Calculated properties

gaseous Mo(C6H6)(CO), name: (benzene)(carbonyl)molybdenum
functional: G0W0@ωB97X-D3(BJ)//ωB97X-D3(BJ)
remark: not checked against measurements
binding energy of occupied level 7 (counted from the highest, with levels of like energy grouped): 14.3 eV
binding energy of occupied level 8 (counted from the highest, with levels of like energy grouped): 14.9 eV
binding energy of occupied level 9 (counted from the highest, with levels of like energy grouped): 14.9 eV
binding energy of occupied level 10 (counted from the highest, with levels of like energy grouped): 16.0 eV
binding energy of occupied level 11 (counted from the highest, with levels of like energy grouped): 17.5 eV
binding energy of occupied level 12 (counted from the highest, with levels of like energy grouped): 17.6 eV

wurtzite gallium nitride in P6_3mc, substitutional Al on the Ga site paired with substitutional B on the Ga site (Al_Ga–B_Ga), charge +1, Cs symmetry, local vibrational mode: the 4th highest of 10 found about its light atoms, mostly of atoms other than the defect's B and Al, in a phonon gap
functional: r²SCAN
remark: its lab check passed, but had no case like this; further local modes may be missing
isotope shift of the harmonic wavenumber (¹⁵N in place of ¹⁴N at an N 1.53 Å from the defect's B): -8.9 cm-1

gaseous FeMe, name: methyliron
functional: binary-encounter-Bethe (BEB) theory on G0W0 levels//ωB97X-D3(BJ)
remark: not checked against measurements
total electron-impact ionization cross section at 50 eV: 7.71 Å²
total electron-impact ionization cross section at 70 eV: 8.14 Å²
total electron-impact ionization cross section at 100 eV: 8.08 Å²
total electron-impact ionization cross section at 200 eV: 6.82 Å²
total electron-impact ionization cross section at 500 eV: 4.32 Å²
total electron-impact ionization cross section at 1000 eV: 2.72 Å²

H-terminated Si0.5Ge0.5(100)-(2×1) with one H per dimer atom, etch step (*Ge)(*Si)(*SiH)GeF + HF(g) → (*Ge)(*SiH)GeF2 + *SiH (HF breaking the Ge-Si back bond), at the Ge that starts bonded to F at 1.77, Si at 2.40, Si at 2.46 and Ge at 2.44 Å, whose 2.40 Å bond breaks, 1.22 nm² cell
functional: r²SCAN+rVV10
remark: this method missed its lab check on barriers; one random arrangement of the alloy
activation barrier (from the adsorbed state): 1.84 eV
transition-state energy (relative to the separated reactants): 1.26 eV
reverse barrier: 1.42 eV

amorphous Ga-Zn mixed oxide with a molar Ga-to-Zn ratio of 1:2, O atom (bonded to 1 Ga and 2 Zn; 2.85 Å from the defect) at an O vacancy holding one H (charge -1; as H on metal; the missing O was bonded to 4 Zn; nearest metals Zn at 1.8 Å, Zn at 1.8 Å, Zn at 2.0 Å, Zn at 2.2 Å and Ga at 3.1 Å)
functional: r²SCAN
remark: such values missed their lab check; a learned potential made the glass; it may ionize in a larger cell; metals trap two of the electrons, and in HSE06 such forms are almost never as stable as charge +1
quadrupole coupling C_Q of ¹⁷O: 5.08 MHz
field-gradient asymmetry η: 0.32

H_i near the SiO2/Si-strained Si0.5Ge0.5(001) interface, 0.6 Å into the amorphous SiO2 from interface 1, bonded to 2 Si at charge +1, bonded to 1 Si at charge -1
functional: r²SCAN
remark: one site in one model; a metastable level in HSE06; its rebonding leaves an atom further out short of a bond; the same calculation in HSE06 missed its lab check
transition level above valence band of Si0.5Ge0.5 (+1/0): 0.00 eV

anatase TiO2(001) hydroxylated to 4.7 terminal OH groups/nm², surface Ti atom (bonded to 5 O, and to Cl of the adsorbate; 1.6 Å below the adsorbate-free surface's top heavy atom; one of 2 alike) beside intact adsorbed SiHCl3, coverage 0.78 per nm²
functional: r²SCAN ΔSCF on r²SCAN+rVV10 geometries
remark: its lab check passed, but had no case like this; the real surface's full reconstruction is left out; its calibration, in a metal, may not carry over; less sure for a transition metal in a compound
core-level Ti 2p3/2 binding energy (from the vacuum level of the adsorbate-free surface, calibrated to one measured line): 463.46 eV

amorphous Al2O3 on amorphous SiO2, interstitial H (charge +1; 2.3 Å into the amorphous SiO2 from the interface; nearest its centre are H at 0.0 Å, O at 1.0 Å and O at 2.0 Å) in a stack
functional: PBEsol on HSE06 geometries
remark: atoms' shifts narrowly missed their lab check; one small model of the interface; includes a wider rearrangement of the stack
initial-state O 1s binding-energy shift caused by the defect (one atom 1.0 Å from the defect's centre): 0.48 eV
initial-state O 1s binding-energy shift caused by the defect (one atom 2.0 Å from the defect's centre): 0.78 eV
initial-state Si 2p binding-energy shift caused by the defect (one atom 2.2 Å from the defect's centre): 0.45 eV
initial-state O 1s binding-energy shift caused by the defect (one atom 2.3 Å from the defect's centre): 0.50 eV
initial-state Si 2p binding-energy shift caused by the defect (one atom 2.6 Å from the defect's centre): 0.57 eV
initial-state Si 2p binding-energy shift caused by the defect (one atom 2.8 Å from the defect's centre): 0.45 eV

the gas-phase ion-pair formation e⁻ + PtBr2(CO)2 → PtBr2(CO)⁻ + CO⁺ + e⁻
functional: CCSD(T)//ωB97X-D3(BJ)
remark: not checked against measurements
thermochemical threshold energy at 0 K: 12.47 eV

pristine (10-10) face of AlN, ordered monolayer of the carboxylic acid C7H5F9O2 (R-COOH → RCOO* + H*, R = 1H,1H,2H,2H-perfluorohexyl, H* on a surface anion), 2.16 molecules per nm², 1 per cell
functional: rev-vdW-DF2
remark: this kind of calculation missed its lab check; such changes were mostly too negative
change in work function on coating (the step in the vacuum level, with no band bending): -0.22 eV

boron nitride in F-43m, boron recoil atom, bonded to 4 N, 184-atom cell at 0 K, kicked about 3° off [111], 3° from pointing at a bonded neighbour, on a line that passes 0.1 Å from the N atom 1.6 Å ahead, one trajectory after a recoil of 39.1 eV
functional: r²SCAN molecular dynamics
distance of the struck atom from its site (at 2.13 fs): 0.54 Å
distance of the struck atom from its site (at 3 fs): 0.72 Å
distance of the struck atom from its site (at 4.51 fs): 0.84 Å
distance of the struck atom from its site (at 6.9 fs): 0.75 Å
distance of the struck atom from its site (at 10.52 fs): 0.52 Å
distance of the struck atom from its site (at 15.48 fs): 0.29 Å

gaseous AlPhCl2, name: dichloro(phenyl)aluminium
functional: G0W0@ωB97X-D3(BJ)//ωB97X-D3(BJ)
remark: not checked against measurements
binding energy of occupied level 8 (counted from the highest, with levels of like energy grouped): 12.9 eV
binding energy of occupied level 9 (counted from the highest, with levels of like energy grouped): 13.4 eV
binding energy of occupied level 10 (counted from the highest, with levels of like energy grouped): 13.9 eV
binding energy of occupied level 11 (counted from the highest, with levels of like energy grouped): 14.7 eV
binding energy of occupied level 12 (counted from the highest, with levels of like energy grouped): 15.1 eV
binding energy of occupied level 13 (counted from the highest, with levels of like energy grouped): 15.2 eV